Formula & Space group & System & Method & Remark & Result \\
\hline
Fe3Al & Fm-3m & neutral H interstitial, 32-atom cell & BEEF-vdW & - & density of states within about 0.4 eV of the Fermi level 0.917 states/eV per atom; spin polarisation near the Fermi level -43.57 %; net spin moment of the cell 48.76 μB; largest spin moment on one atom 2.448 μB \\
CsYCdBr₆ & P312 & neutral lithium interstitial, 27-atom cell, from the pure elements & DFT-PBEsol & doubtful: the cell's symmetry or starting geometry may have kept it from a lower structure & formation energy -0.43 eV \\
Ta₂Mo₄RuIr & Pmmm & - & DFT-PBEsol & - & density of states within about 0.4 eV of the Fermi level 1.003 states/eV per atom; shear modulus (Hill average) 115.2 GPa; Young's modulus (Hill average) 304.2 GPa; highest zone-centre vibration of the computed cell 279.6 cm⁻¹; Poisson's ratio (Hill average) 0.320; longitudinal speed of sound in a polycrystal 5.605 km/s \\
LiZrCu₄ & F4̄3m & - & DFT-PBEsol & - & theoretical band gap 0.00 eV \\
Cs₂TcBr₄I₂ & I4/mmm & - & MS-PBEl & doubtful: it includes the strain energy of another functional's geometry & formation energy -0.91 eV per atom \\
OII-hafnium oxide & - & gadolinium replacing hafnium, 12.5% Gd & DFT-PBEsol & - & lattice constant a 5.580 Å; lattice constant b 3.329 Å; lattice constant c 6.512 Å; mean distance from the doped site to its 9 nearest neighbours 2.372 Å; change in volume per atom 2.977 % \\
ZrTaSi & - & (001)-oriented film, about 7 Å thick (on the ordered crystal's own axes), with Nb for the outermost Zr & DFT-PBEsol & - & mean distance to the nearest neighbour 2.702 Å; height between the outermost atoms 4.452 Å; distance from a replaced site to the nearest atom of the rest of the film 2.705 Å \\
Co2Pt3Ni4 & C2/m & - & DFT-r2SCAN & - & net magnetic moment 0.92 μB per atom \\
TiTa₃Co₈ & P4̄m2 & zirconium replacing tantalum (next to 12 Co and 4 Ta), 1 in 6 & DFT-r2SCAN & - & density of states within about 0.4 eV of the Fermi level 1.087 states/eV per atom; spin polarisation near the Fermi level 0.20 %; net spin moment of the cell 21.22 μB; largest spin moment on one atom 1.495 μB \\
ordered Si₀.₅Ge₀.₁₂₅Sn₀.₃₇₅ & P3m1 & - & DFT (LDA) & - & density of states within about 0.4 eV of the Fermi level 0.062 states/eV per atom \\
Hf6VAs2 & P31m & - & DFT-PBEsol & - & density of states within about 0.4 eV of the Fermi level 0.738 states/eV per atom \\
NbNi2 & Cmcm & (100) surface, 7.8 Å film & DFT-PBEsol & - & work function 5.15 eV \\
(110)-oriented Bi₂Pd surface & Fm3̄m & 14.3 Å film & DFT-PBEsol & doubtful & density of states within about 0.2 eV of the Fermi level 0.532 states/eV per atom \\
Ba₂HgAsSb & P2₁/m & - & DFT-r2SCAN & - & volume 37.1 Å³ per atom \\
RuNi4Ga5 & P4/mmm & (110) surface, 4.2 Å film & DFT-HSE06 & - & work function 4.79 eV \\
(100)-oriented Cu₈In surface & I4/mmm & 3.9 Å film & DFT-r2SCAN & - & theoretical band gap 0.00 eV \\
SrNiGe₃ & I4mm & cobalt replacing nickel, 1 in 5 & rVV10 & doubtful: it includes the strain energy of another functional's geometry & substitution energy 0.28 eV \\
Fe7Rh & R-3m & neutral Fe vacancy (next to 11 Fe and 3 Rh), 32-atom cell & DFT-PBEsol & - & density of states within about 0.4 eV of the Fermi level 0.994 states/eV per atom; spin polarisation near the Fermi level 8.32 %; net spin moment of the cell 67.45 μB; largest spin moment on one atom 2.596 μB \\
(010)-oriented ThZrTiO₆ surface & Cm & 5.8 Å film & HISS & - & theoretical smallest direct gap 5.880 eV \\
Sc3GaN4 & C2/m & neutral Ga vacancy, 32-atom cell & M08-HX & doubtful: the moment doesn't fit the electron count, so bands are partly filled on this k-mesh & theoretical widest gap near the Fermi level 1.678 eV; theoretical gap between filled and empty levels 0.000 eV; net spin moment of the cell 1.75 μB; largest spin moment on one atom 0.309 μB \\
WCu4Al3 & P4/mmm & - & EAM (force field) & doubtful: it relaxed to a cell whose proportions differ from the given one's by over 8% & volume 14.3 Å³ per atom \\
AgC₄N₃ (silver tricyanomethanide) & Cm & - & HSE06+D3(BJ) & - & theoretical widest gap near the Fermi level 4.709 eV; theoretical gap between filled and empty levels 4.709 eV \\
SrCaSe₂S₂ & Pnc2 & - & DFT-PBEsol & doubtful & static dielectric constant 12.1 \\
(110)-oriented Mg₂CdN₂ surface & I4/mmm & 4.4 Å film & DFT-PBEsol & - & surface energy 0.68 J/m² \\
CuGe₃As₄ & Pmn2₁ & - & PET-OMat-S (machine-learned potential) & - & bulk modulus 56 GPa \\
Ta₂Nb₅ & C2/m & molybdenum replacing niobium (next to 9 Nb and 5 Ta), 1 in 20 & DFT-HSE06 & - & substitution energy -0.23 eV \\
CoPd & - & (0001)-oriented film, about 8 Å thick ({111} on the underlying cubic axes) & DFT-HSE06 & doubtful: the run may have ended in a false, metastable or unconverged electronic or spin state & density of states within about 0.2 eV of the Fermi level 0.237 states/eV per atom; spin polarisation near the Fermi level -10.37 %; largest spin moment on one atom 2.276 μB \\
(112̄0)-oriented InGa₃N₂As₂ surface & P3m1 & 5.4 Å film & DFT-HSE06 & - & electron affinity 4.18 eV \\
Sr2AsI & R-3m & - & DFT-r2SCAN & - & volume 36.2 Å³ per atom \\
InGeTe3 & R-3 & sheet, 1 layer & HSEsol & - & theoretical band gap 1.54 eV \\
(112̄0)-oriented La₃P₂S surface & P3̄m1 & 8.4 Å film & WC & doubtful: it includes the strain energy of another functional's geometry & surface energy 1.32 J/m² \\
(110)-oriented half-Heusler HfRuSb surface & - & 8.8 Å film & r2SCAN+SOC & - & surface energy 1.56 J/m² \\